Computed values

Crystal & Case & Functional & Remark & Initial-state O 1s binding-energy shift (relative to its element's mean in the defect-free film) [eV] & Initial-state O 1s binding-energy shift (relative to the same atom without the defect) [eV] \\
\hline
a-InGaZnO4 (low density, 5.53 g/cc) & O atom (bonded to 1 In, 1 Ga and 1 Zn; 3.87 Å from the defect) at interstitial H (charge -1; as H on metal; nearest metals In at 1.7 Å, Ga at 2.9 Å, In at 2.9 Å, Ga at 3.4 Å and Ga at 3.5 Å) & DFT (r2SCAN) & not checked against measurements; a learned potential made the glass; usually not the lowest form at this charge; includes a lasting rearrangement of the glass; without the cell's charged background, about 0.2 eV higher per unit of positive charge; with the core hole its sign may differ & -0.18 & 0.22 \\
amorphous In-Ga-Zn-O (In:Ga:Zn = 3:1:2) & O atom (bonded to 3 Ga; 2.67 Å from the defect) at interstitial H (charge -1; as H on metal; nearest metals Zn at 1.7 Å, Ga at 1.8 Å, In at 2.6 Å, Ga at 3.2 Å and Zn at 3.2 Å) & DFT (r2SCAN) & not checked against measurements; a learned potential made the glass; usually not the lowest form at this charge; without the cell's charged background, about 0.2 eV higher per unit of positive charge; with the core hole its sign may differ & -0.43 & -0.30 \\